We ran rev-vdW-DF2 on the reaction CHNH* → HCN* + H* on Mo(111) (remark: this method missed its lab check) and found that its energy barrier for the surface reaction from the adsorbed initial state is 0.84 eV. We ran optB88-vdW//rev-vdW-DF2 on c-[CCCH(O)CHCHCH]* → CCHCHCHCH(C)O* on Ru(10-11) (remark: the same calculation in rev-vdW-DF2 missed its lab check) and found that its energy barrier for the surface reaction from the adsorbed initial state is 1.01 eV.